{"formula": "Ca5Au4Mg", "sg": "#123", "case": "+1.2% [001] uniaxial strain", "xc": "DFT-PBEsol", "volume [Å³ per atom]": 24.3}
{"formula": "RhNiCuPt2", "sg": "#156", "case": "at 3 GPa", "xc": "SevenNet-0 (machine-learned potential)", "volume [Å³ per atom]": 14.5}
{"formula": "HgPbS2", "sg": "#115", "xc": "DFT-r2SCAN", "volume [Å³ per atom]": 30.6}
{"formula": "Y2Hg2In", "sg": "#127", "case": "biaxially strained by -1.5% in the (100) plane", "xc": "DFT-PBEsol", "volume [Å³ per atom]": 24.3}